Calculated properties

Compound & Space group & Case & Theory & Remark & Result \\
\hline
Fe4 In1 Ti1 & F-43m, #216 & scandium at the titanium position, 1 of 4 replaced & MACE-MPA-0 (machine-learned potential) & - & energy of substitution -0.21 eV \\
CuPtF6 & R-3 & V substituting for Pt, 1 in 4 & r²SCAN & - & cell parameter a 4.953 Å; lattice parameter c 13.72 Å; mean dopant-site bond length (CN = 6) 1.797 Å; lattice volume change on a per-atom basis 0.161 % \\
CaPdPtGe2 & I-4m2 & (100) surface, 6.4 Å film & optB88-vdW & - & E_vac − EF 4.10 eV \\
Mn1 Pt6 Ti5 & Immm, #71 & (001)-oriented surface, thickness t = 11.8 Å & BEEF-vdW & doubtful: it includes the strain energy of another functional's geometry & surface energy γ 2.09 J m-2 \\
ordered Al0.5In0.5GaO3 & P31, #144 & - & TASK & - & E_onset (α = 10 μm⁻¹) 5.473 eV; reflectance at 589 nm 5.628 %; index of refraction n for 589 nm light 1.622; absorption index k at 589 nm 0.000; index of refraction n for 193 nm light 1.819; absorption index k at 193 nm 0.343 \\
ordered RuSi0.75Ge0.25 & R3, #146 & - & optB86b-vdW & doubtful: it includes the strain energy of another functional's geometry & ΔH_mix relative to RuSi (P213) and RuGe (P213) 11.86 meV per atom \\
N5 V2 W3 & P-6m2, #187 & neutral vanadium antisite on the tungsten site (site 2 of 2), 40-atom supercell & OFR2 & - & density of states N(E) averaged over approximately EF ± 0.4 eV 0.421 states/eV per atom \\
Ca1 F8 Hf1 Li2 & I-4, #82 & chlorine at the fluorine position (next to 1 Hf and 1 Li), 1 of 32 replaced & HSE06 & - & cell parameter a 5.170 Å; lattice parameter c 10.59 Å; mean dopant-site bond length (CN = 2) 2.388 Å; lattice volume change on a per-atom basis 2.546 % \\
Bi2 Hf1 Pd9 & P4/mmm, #123 & neutral interstitial nitrogen, 24-atom supercell & r2SCAN+rVV10 & - & density of states N(E) averaged over approximately EF ± 0.4 eV 0.455 states/eV per atom \\
Ag1 Ca2 Se4 Y1 & P2/m, #10 & - & r²SCAN & - & compression modulus 58 GPa \\
C1 N2 Zr4 & Imma, #74 & - & PBEsol & - & formation energy -1.46 eV/atom \\
Ag1 Ga1 Hg2 Te4 & I-42m, #121 & antimony at the tellurium position, 1 of 16 replaced & r²SCAN & - & energy of substitution 1.02 eV \\
ordered Cd0.2Hg0.4Zn0.4Te & P1, #1 & tin at the zinc position (site 2 of 2), 1 of 6 replaced & TM & doubtful: it includes the strain energy of another functional's geometry & energy of substitution 0.80 eV \\
Al2 Ga1 Mg1 Zn1 & I4mm, #107 & indium at the magnesium position, 1 of 5 replaced & LDA & - & density of states N(E) averaged over approximately EF ± 0.4 eV 0.237 states/eV per atom \\
Ag2 P1 Rb1 S2 Se2 & C2, #5 & zinc at the silver position, 1 of 8 replaced & TPSSh & - & calculated largest energy gap near the Fermi level 0.906 eV; calculated electronic gap between occupied and empty levels 0.906 eV; total magnetization of the cell 1 μ_B; maximum local spin moment 0.251 μ_B \\
As3 B1 Ga3 N1 & Cm, #8 & (010)-oriented surface, thickness t = 9.1 Å & HSE06 & - & calculated VBM–CBM gap 1.26 eV \\